Calculated properties

a slab model of the monoclinic ZrO<sub>2</sub> (-111) surface (P21/c, free-standing, 6 cation layers) (with 2 H2O taken up on each face, doped with 1 Ti for Zr per 44 Å² cell, dopants in the middle layers) was studied in PBEsol on r²SCAN+rVV10 geometries (remark: not checked against measurements; sensitive to the arrangement of H), where its unsigned change in vacuum-level step relative to the undoped film equals 0.07 eV.